- Zn₁₆Si₁₆Sb₃₁N (C2, #5): HSEsol E_f -0.01 eV/atom
- Tl2Ir2O7 (Fd-3m): r²SCAN E_f -0.93 eV/atom
- Y3C2 (P-3m1): r²SCAN E_f -0.42 eV/atom
- Tb5Pd2Bi (I4/mcm): r²SCAN E_f -0.78 eV/atom